Within r2SCAN+rVV10, P63/mmc Zr(0001) on Pnma Sb2S3(100) (remark: this method failed a lab check: work of separation) is found to have a separation work of 3.71 J/m2.